{"compound": "Ta₂AlC/GaN (0001) Schottky junction", "method": "r²SCAN with HSE06 band edges", "remark": "this method failed its lab check", "Schottky barrier to the conduction band [eV]": 1.08, "Schottky barrier to the valence band [eV]": 2.07}
{"compound": "Cmcm ScGe2(010) on P-1 CaGe2O5(010)", "method": "r²SCAN+rVV10 with HSE06 band edges", "remark": "this method failed a lab check: a barrier's change between two metals on one substrate", "Schottky barrier to the conduction band [eV]": 0.29, "Schottky barrier to the valence band [eV]": 4.38}
{"compound": "Bi (0001) on zircon-type ZrSiO₄ (101)", "method": "r²SCAN+rVV10 with HSE06 band edges", "Schottky barrier to the conduction band [eV]": 3.35}
{"compound": "Mg/ZnSe (110) Schottky junction", "method": "r²SCAN with HSE06 band edges", "remark": "this method failed a lab check: a barrier's change between two contacts on one III–V crystal; this method failed a lab check: a barrier's change between two nitrides or other such compounds on Si or Ge", "Schottky barrier to the conduction band [eV]": 0.47, "Schottky barrier to the valence band [eV]": 1.82, "experiment": "Mg on ZnSe: Schottky barrier for electrons = 0.49 eV (300 K, n-type, highest reported value)"}
{"compound": "NiAs/ZnO (0001̄) Schottky junction", "method": "r²SCAN with HSE06 band edges", "remark": "this method failed its lab check", "Schottky barrier to the conduction band [eV]": 0.69, "Schottky barrier to the valence band [eV]": 1.81}
{"compound": "I4₁/amd NbBO₄ (110) with a Pa3̄ PdSb₂ (111) overlayer", "method": "r²SCAN+rVV10 with HSE06 band edges", "remark": "this method failed a lab check: a barrier's change between two metals on one substrate", "Schottky barrier to the conduction band [eV]": 0.72, "Schottky barrier to the valence band [eV]": 3.59}
{"compound": "I4̄2m Cu₂CdSiTe₄ (001) with a Pa3̄ PdAs₂ (100) overlayer", "method": "r²SCAN+rVV10 with HSE06 band edges", "remark": "this method failed a lab check: a barrier's change between two metals on one substrate", "Schottky barrier to the conduction band [eV]": 0.81, "Schottky barrier to the valence band [eV]": 0.33}
{"compound": "Ni (111) on TiO2-terminated cubic perovskite-type SrTiO₃ (001)", "method": "r²SCAN+rVV10 with HSE06 band edges", "Schottky barrier to the conduction band [eV]": 0.46}
{"compound": "Nb3Ge on Ge(111)", "method": "r²SCAN with HSE06 band edges", "Schottky barrier to the conduction band [eV]": 0.25, "Schottky barrier to the valence band [eV]": 0.40}
{"compound": "Cmcm InVO₄ (001) with an Im3̄m Mo (110) overlayer", "method": "r²SCAN+rVV10 with HSE06 band edges", "remark": "this method failed a lab check: a barrier's change between two metals on one substrate", "Schottky barrier to the conduction band [eV]": 0.67, "Schottky barrier to the valence band [eV]": 3.98}
{"compound": "F4̄3m ZnSe (110) with a Fd3̄m TiW (110) [bcc (110)] overlayer", "method": "r²SCAN+rVV10 with HSE06 band edges", "remark": "this method failed a lab check: a barrier's change between two metals on one substrate", "Schottky barrier to the conduction band [eV]": 0.34, "Schottky barrier to the valence band [eV]": 2.01}
{"compound": "PtAl₂/AlN (0001̄) Schottky junction", "method": "r²SCAN with HSE06 band edges", "remark": "this method failed its lab check", "Schottky barrier to the conduction band [eV]": 2.39, "Schottky barrier to the valence band [eV]": 3.22}
{"compound": "VRh/SiGe (001) Schottky junction", "method": "r²SCAN with HSE06 band edges", "remark": "this method failed its lab check", "Schottky barrier to the conduction band [eV]": 0.69, "Schottky barrier to the valence band [eV]": 0.35}
{"compound": "Ni₃Sn₄/GaAs (001) Schottky junction", "method": "r²SCAN with HSE06 band edges", "remark": "this method failed its lab check", "Schottky barrier to the conduction band [eV]": 0.68, "Schottky barrier to the valence band [eV]": 0.55}
{"compound": "V/CdTe (001) Schottky junction", "method": "r²SCAN with HSE06 band edges", "remark": "this method failed a lab check: a barrier's change between two contacts on one III–V crystal; this method failed a lab check: a barrier's change between two nitrides or other such compounds on Si or Ge", "Schottky barrier to the conduction band [eV]": 0.31, "Schottky barrier to the valence band [eV]": 0.93, "experiment": "V on CdTe: Schottky barrier for holes = 1.07 eV"}
{"compound": "P6₃/mmc WS₂ (0001) with a P3̄m1 NiTe₂ (0001) overlayer", "method": "r²SCAN+rVV10 with HSE06 band edges", "remark": "this method failed a lab check: a barrier's change between two metals on one substrate", "Schottky barrier to the conduction band [eV]": 0.76, "Schottky barrier to the valence band [eV]": 0.74}
{"compound": "W(110) on Al2O3(0001) (corundum structure)", "method": "r²SCAN+rVV10 with HSE06 band edges", "Schottky barrier to the conduction band [eV]": 4.87, "experiment": "W on Al2O3: Schottky barrier for electrons = 3.9 eV (film, STM hot-electron injection)"}
{"compound": "TaSi₂/Si (110) Schottky junction, with segregated Pd", "method": "r²SCAN with HSE06 band edges", "remark": "this method failed its lab check", "Schottky barrier to the conduction band [eV]": 0.63, "Schottky barrier to the valence band [eV]": 0.48}
{"compound": "P63/mmc La(0001) on C2/c MgGeO3(11-1)", "method": "r²SCAN+rVV10 with HSE06 band edges", "remark": "this method failed a lab check: a barrier's change between two metals on one substrate", "Schottky barrier to the conduction band [eV]": 0.47, "Schottky barrier to the valence band [eV]": 4.12}
{"compound": "PtBi₂/c-BN (001) Schottky junction", "method": "r²SCAN with HSE06 band edges", "remark": "this method failed its lab check", "Schottky barrier to the conduction band [eV]": 2.43, "Schottky barrier to the valence band [eV]": 3.35}
{"compound": "P4̄m2 AlGaAs₂ (112) [zincblende (110)] with a P4̄2₁c Pd₄S (100) overlayer", "method": "r²SCAN+rVV10 with HSE06 band edges", "remark": "this method failed a lab check: a barrier's change between two metals on one substrate", "Schottky barrier to the conduction band [eV]": 1.00, "Schottky barrier to the valence band [eV]": 0.75}
{"compound": "Pmc2₁ InGaN₂ (100) [wurtzite (11-20)] with a P6₃/mmc Ti (101̄1) overlayer", "method": "r²SCAN+rVV10 with HSE06 band edges", "remark": "this method failed a lab check: a barrier's change between two metals on one substrate", "Schottky barrier to the conduction band [eV]": -0.31, "Schottky barrier to the valence band [eV]": 1.91}
{"compound": "amorphous Ta₀.₆Al₀.₄O₂.₁/GaN heterojunction", "method": "r²SCAN with hybrid band edges", "remark": "a learned potential made the glass; this method failed a lab check: barrier for electrons", "conduction-edge offset (barrier for electrons) [eV]": 1.794}
{"compound": "P3̄m1 CaMg₂Bi₂ (101̄1) with a Pnma Co₂Si (101) overlayer", "method": "r²SCAN+rVV10 with HSE06 band edges", "remark": "this method failed a lab check: a barrier's change between two metals on one substrate", "Schottky barrier to the conduction band [eV]": 0.42}